non-crystalline SiO<sub>2</sub> carrying 4.1 Si-CH<sub>3</sub> terminations per nm² of surface, N atom (in a molecule with no bond to the surface; bonded to 2 C and Hf; one of 3 alike) of intact adsorbed HfCp(NMe2)3, coverage = 0.69/nm2 / r2SCAN ΔSCF on r2SCAN+rVV10 geometries (remark: not checked against measurements; one small patch, and a learned potential made the glass) / N 1s core-level shift relative to N bonded to 2 C and one Hf in gas-phase CpHf(NMe2)3 -0.83 eV / initial-state contribution to the N 1s core-level shift relative to N bonded to 2 C and Hf in gas-phase HfCp(NMe2)3 -0.14 eV / final-state term of ΔE<sub>B</sub>(N 1s) relative to N bonded to 2 C and Hf in gaseous Hf(C5H5)(NMe2)3 -0.69 eV